Q: What does MACE-MPA-0 (machine-learned potential) give for Al5RhNiCo2Ru [#38]?
A: The G_VRH is 104.4 GPa, the Young's modulus E in the Hill approximation is 264.9 GPa, the Poisson's ratio ν_H in the Hill approximation is 0.269, the polycrystalline P-wave velocity is 6.957 km/s, the S-wave velocity of the polycrystalline material is 3.913 km/s and the elastic Debye temperature θ_D is 557.8 K.

Task: estimate the PET-MAD-S 1.6 (machine-learned potential) result for SnAgRhTi [#216] (remark: doubtful: the cell is unstable against strain in DFT).
Answer: G_VRH 16.33 GPa, Young's modulus E in the Hill approximation 47.30 GPa, elastic tensor component C11 160.2 GPa, elastic tensor component C12 148.3 GPa, elastic tensor component C44 31.17 GPa and Poisson's ratio ν_H in the Hill approximation 0.448